With r2SCAN, we obtain for the (10-1) surface of Ti4TaMo (C2/m) a workfunction of 3.44 eV.
Calculations on InCa₂N (Cmcm, no. 63) with PBEsol yield an enthalpy of formation of -0.76 eV/atom.
Calculations on magnesium orthotellurate (R3̄, no. 148) with DD-RSH-CAM with spin-orbit coupling yield a calculated energy band gap of 7.23 eV.
Calculations on a (112)-oriented surface of InRhCa (Pnma, no. 62) with r2SCAN+rVV10 yield a surface formation energy of 1.16 J/m².
With r2SCAN+rVV10, we obtain for Ni₇Fe₅ (P4/mmm, no. 123) a modulus of rigidity of 98 GPa and a tensile modulus of 255 GPa.
With RPBE, we obtain for PtIn (C2/m) an E_ads(H) from RPBE of -0.24 eV.
With r2SCAN, we obtain for Zr₂Hf₂O (P4/mmm, no. 123) (remark: 49% if the elements aren't told apart) a fraction of the Wulff shape covered by the predominant {hkl} family of 32 %.
With r2SCAN+rVV10, we obtain for a (211)-oriented surface of Al₂SiTe (I4̄2d, no. 122) a surface formation energy of 0.89 J/m².
Calculations on kesterite SnZnAg₂Te₄ with r2SCAN yield a modulus of rigidity of 16 GPa and a tensile modulus of 42 GPa.
Calculations on V₃BiSr₂O₁₁ (P1̄, no. 2) with HSE06 yield a calculated lowest direct bandgap of 4.08 eV.
With r2SCAN, we obtain for SnGa₄S₄ (Pa3̄, no. 205) (remark: no self-trapped carrier was found) a self-trapping energy E_ST of a hole of 0.00 eV.
With HSE06, we obtain for Li16NiFe8B7O32 (C2) an average volume per atom of 9.6 Å^3/atom.
With HSE06 with spin-orbit coupling where it matters, at 300 K, we obtain for tetragonal yttrium pyrogermanate (carriers: electrons) a density of states effective mass for electrons m_de with the HSE06 hybrid functional of 0.46 m_e.
With r2SCAN, we obtain for PbAgEr (P6̄2m, no. 189) an average volume per atom of 24.0 Å^3/atom.
With HSE06, we obtain for scandium hydroxide (R3̄, no. 148) a net magnetization of 0.00 μB/atom.
Calculations on a (0001)-oriented surface of Ba₃Si₆O₉N₄ (P3, no. 143) with r2SCAN (remark: may be polar) yield a surface formation energy of 1.30 J/m².
Calculations on a neutral silver vacancy defect in AgTl₃Te₂ (P2₁/c, no. 14) (Ag-rich) with r2SCAN+rVV10 yield a defect formation energy of 0.53 eV.
With the study of adsorption in HSE06+D4 (starting from r2SCAN's structures), we obtain for a (001)-oriented surface of zirconium monosulfide (P4/nmm, no. 129) an adsorption energy ΔE_H calculated with HSE06+D4 of 0.17 eV.
Calculations on a (101)-oriented surface of Ru₂PrB (Pnma, no. 62) with RPBE yield an E_ads(N) from RPBE of -1.35 eV.
With r2SCAN, we obtain for Rh3BSb (P-1) a modulus of rigidity of 72 GPa and a tensile modulus of 192 GPa.
With r2SCAN+rVV10, we obtain for Ag3GeTe4 (I-42m) a net magnetization of 0.00 μB/atom.
With the study of adsorption in HSE06+D4 (starting from r2SCAN's structures), we obtain for a (110)-oriented surface of GeSiS₄ (I4̄, no. 82) a CO adsorption energy (HSE06+D4) of -0.43 eV.
With r2SCAN, we obtain for Cu2HgSiTe3Se (Cm) a modulus of rigidity of 24 GPa and a tensile modulus of 63 GPa.
Calculations on Mg₂BN₂Br (C2/c, no. 15) with r2SCAN+rVV10 yield a net magnetization of 0.00 μB/atom.